Relaxed structures from a DFT study of the reaction N2O* → NO* + N* on Ir(111) precovered with 7.8 CO per nm²

They can include metastable forms and reference structures, such as a clean host or a free molecule. Learned potentials proposed many of the starting structures, and made any amorphous part.

A slab (C8Ir96O8), relaxed in rev-vdW-DF2 with the first 64 atoms held:
112
Lattice="10.9144 0 0 -5.4572 9.4522 0 0 0 27.5" pbc="T T F"
Ir 1.364 0.788 6
Ir 4.093 0.788 6
Ir 6.822 0.788 6
Ir 9.55 0.788 6
Ir 0 3.151 6
Ir 2.729 3.151 6
Ir 5.457 3.151 6
Ir 8.186 3.151 6
Ir -1.364 5.514 6
Ir 1.364 5.514 6
Ir 4.093 5.514 6
Ir 6.822 5.514 6
Ir -2.729 7.877 6
Ir 0 7.877 6
Ir 2.729 7.877 6
Ir 5.457 7.877 6
Ir 0 0 8.228
Ir 2.729 0 8.228
Ir 5.457 0 8.228
Ir 8.186 0 8.228
Ir -1.364 2.363 8.228
Ir 1.364 2.363 8.228
Ir 4.093 2.363 8.228
Ir 6.822 2.363 8.228
Ir -2.729 4.726 8.228
Ir 0 4.726 8.228
Ir 2.729 4.726 8.228
Ir 5.457 4.726 8.228
Ir -4.093 7.089 8.228
Ir -1.364 7.089 8.228
Ir 1.364 7.089 8.228
Ir 4.093 7.089 8.228
Ir 0 1.575 10.456
Ir 2.729 1.575 10.456
Ir 5.457 1.575 10.456
Ir 8.186 1.575 10.456
Ir -1.364 3.938 10.456
Ir 1.364 3.938 10.456
Ir 4.093 3.938 10.456
Ir 6.822 3.938 10.456
Ir -2.729 6.301 10.456
Ir 0 6.301 10.456
Ir 2.729 6.301 10.456
Ir 5.457 6.301 10.456
Ir -4.093 8.665 10.456
Ir -1.364 8.665 10.456
Ir 1.364 8.665 10.456
Ir 4.093 8.665 10.456
Ir 1.364 0.788 12.684
Ir 4.093 0.788 12.684
Ir 6.822 0.788 12.684
Ir 9.55 0.788 12.684
Ir 0 3.151 12.684
Ir 2.729 3.151 12.684
Ir 5.457 3.151 12.684
Ir 8.186 3.151 12.684
Ir -1.364 5.514 12.684
Ir 1.364 5.514 12.684
Ir 4.093 5.514 12.684
Ir 6.822 5.514 12.684
Ir -2.729 7.877 12.684
Ir 0 7.877 12.684
Ir 2.729 7.877 12.684
Ir 5.457 7.877 12.684
Ir 5.458 0.015 14.886
Ir 8.193 0.015 14.885
Ir 1.358 2.378 14.893
Ir 4.113 2.364 14.89
Ir 9.539 2.371 14.91
Ir -0.006 4.706 14.915
Ir 2.738 4.713 14.886
Ir 5.481 4.73 14.91
Ir 8.183 4.72 14.95
Ir -1.38 7.068 14.892
Ir 1.357 7.083 14.883
Ir 4.113 7.085 14.883
Ir -5.45 9.45 14.886
Ir -2.734 9.438 14.885
Ir 6.833 2.36 14.955
Ir 6.823 7.08 14.962
Ir 0.024 1.571 17.032
Ir 2.736 1.57 17.027
Ir 4.097 3.929 17.035
Ir 2.708 6.321 17.033
Ir 1.372 8.625 17.04
Ir 4.081 8.649 17.037
Ir -1.336 8.65 17.029
Ir 0.042 6.325 17.051
Ir 6.802 3.929 17.247
Ir 5.417 1.527 17.3
Ir 8.216 1.507 17.285
Ir -1.317 3.925 17.259
Ir 1.43 3.937 17.303
Ir -2.681 6.33 17.281
Ir 5.4 6.315 17.28
Ir -4.088 8.718 17.291
C 8.329 1.167 19.101
C 5.134 1.309 19.115
C -1.174 3.851 19.1
C 1.786 3.936 19.117
C 6.704 3.887 19.095
C 5.085 6.405 19.102
C -2.522 6.513 19.114
C -4.142 9.082 19.105
O 8.388 0.935 20.232
O 4.945 1.155 20.246
O 2.046 3.935 20.243
O 6.65 3.855 20.249
O 4.884 6.485 20.238
O -4.185 9.324 20.235
O -1.083 3.8 20.251
O -2.43 6.643 20.259
